1. KHg2(SO3)Cl3 (Cmc21): r2SCAN+rVV10 electrons per atom (filled shells, Cl 3p) 5.6, band centre from the valence band top (filled shells, Cl 3p) -1.90 eV, electrons per atom (filled shells, O 2p) 4.9, band centre from the valence band top (filled shells, O 2p) -2.85 eV
2. Pt7Si2Ti (I4/mmm, tetragonal): r2SCAN volume 15.3 Å³/atom